DFT (PBE) predicts that an ultrathin sheet of Br4 Cd1 Co1 (+1% in-plane biaxial strain) has an average nearest-neighbor distance ⟨dNN⟩ of 2.658 Å, a thickness excluding van der Waals radii of 2.989 Å, a minimum first-shell distance around Cd of 2.799 Å and a largest Cd–ligand distance in the first coordination shell of 2.817 Å.

hybrid DFT (HSE06) predicts that an ultrathin sheet of Mo3 S12 W1 has a calculated E_gap of 0.00 eV.

DFT (r2SCAN) predicts that a sheet of WSSe (-0.8% biaxial strain in its plane) has a min. optical phonon freq. at Γ (imag. as negative) of 204.3 cm^-1.

rev-vdW-DF2 gives Sn3GeO4 in Cm (at 2 GPa) an atomic volume of 16.1 Å³/atom.

DFT (PBEsol) predicts that Al1 C1 Ga1 O1 in No. 156 (under 20 GPa) has a unit-cell edge length a of 3.193 Å, a cell parameter along the c axis of 4.846 Å, a D_calc of 4.839 g cm⁻³, an average nearest-neighbor distance ⟨dNN⟩ of 1.860 Å, a minimum first-shell distance around Al of 1.865 Å and a largest Al–ligand distance in the first coordination shell of 1.888 Å.

GLLB-SC predicts that S2 Se1 Zn3 in No. 119 has a harmonic average of the effective mass of holes over crystal directions of 0.383 m_0.

hybrid DFT (HSE06) gives a sheet of ZrTiP2Br2 a calculated E_gap of 0.00 eV.

DFT (PBE) predicts that Ba1 Cd1 Mn2 O6 in No. 187 has a heat of formation of -1.71 eV atom⁻¹.

DFT (PBE) predicts that t-zirconium(IV) oxide has a calculated E_gap of 4.05 eV. Measurements on it find a band gap of 5.8 eV (tetragonal).

DFT (PBEsol) predicts that Ti2 W3 in No. 12 has a heat of formation of -0.06 eV atom⁻¹.

DFT (PBE) gives Co3 Ti1 in No. 139 an average DOS within approximately ±0.2 eV of the Fermi level of 1.264 states/eV per atom, a mean magnitude of the group velocity on the Fermi surface of 2.202 10⁵ m/s, a spin polarization near EF of -67.92 % and a highest spin moment of any atom of 1.221 μB.

WC gives C5 Nb2 Ta3 in No. 12 (biaxial ε∥ = +2.4%, (010) plane) an average DOS within approximately ±0.2 eV of the Fermi level of 0.346 states/eV per atom.